DD-r2SCANH run on triclinic C6H8In2O4 in P-1 finished: calculated minimum direct band gap = 5.966 eV
SevenNet-l3i5 (machine-learned potential) run on rhombohedral WRu4NiAl2 in R-3m finished: C44 = 52.35 GPa, Poisson's ratio ν_H in the Hill approximation = 0.371, isotropic aggregate V_P = 5.455 km s⁻¹, isotropic aggregate V_S = 2.467 km s⁻¹, Debye temperature from elastic constants = 346.1 K
HSE06 hybrid DFT run on MgPd4O8 in R-3m, +1.2% shear strain between [11-20] and [1-100] finished: energy difference ΔE with respect to the unstrained lattice = -76.84 meV per atom, shear stress σ_s = -4.930 GPa
r2SCAN meta-GGA run on rhombohedral In2Al5As4Bi3 in R3m finished: ρ_calc = 5.430 g/cm³, mean distance to the closest neighbouring atom = 2.565 Å, a = 4.293 Å, unit-cell parameter c = 74.21 Å, mean distance d_avg of the 4 nearest atoms from the Bi site = 2.752 Å
HSE06 hybrid DFT run on NaNbSe2 in P-6m2 finished: calculated electronic band gap = 0.84 eV
DFT (PBEsol) run on Sr2Ag2PSb in P-6m2, at 0.5 GPa finished: density of states within about 0.2 eV of the Fermi energy = 0.068 states/eV per atom
DFT-LDA run on rhombohedral SrIn2SnO6 in R-3 finished: electron band mass = 0.31 m_e
SevenNet-0 (machine-learned potential) run on tetragonal Lu5CSe4 in I4/m finished: E_form = -1.53 eV atom⁻¹
DFT (PBEsol) run on MgZn2 in C2/c, +1% biaxial strain in the (001) plane finished: density of states within about 0.2 eV of the Fermi energy = 0.257 states/eV per atom, energy difference ΔE with respect to the unstrained lattice = 0.422 meV per atom
PET-MAD-S 1.6 (machine-learned potential) run on monoclinic Pb3Te2Br2 in C2/m, under biaxial strain of +0.75% in the (001) plane finished: atomic volume = 39.2 Å³ per atom
DFT-LDA run on monoclinic Na4GaBr5 in C2/m finished: calculated electronic band gap = 3.29 eV
HSE06 hybrid DFT run on orthorhombic AgRu2Al3In in Amm2, under biaxial strain of +1.2% in the (001) plane finished: density of states within about 0.4 eV of the Fermi energy = 0.216 states/eV per atom
r2SCAN meta-GGA run on orthorhombic BeTl2PbTe4 in Fmm2, keeping the BeTl2GeTe4 lattice finished: calculated electronic band gap = 0.00 eV
PET-OMat-S (machine-learned potential) run on monoclinic CrAu5 in C2/m finished: E_form = 0.02 eV atom⁻¹
r2SCAN+rVV10 run on tetragonal Li2BaSiO4 in I-42m, under biaxial strain of +1% in the (100) plane finished: energy difference ΔE with respect to the unstrained lattice = 0.879 meV per atom, direction-averaged in-plane stress σ_ip (positive for tension) = 1.356 GPa
DFT (PBEsol) run on monoclinic Ag2MgS2 in P2_1/c finished: mean distance d_avg of the 2 nearest atoms from the Mg site = 2.466 Å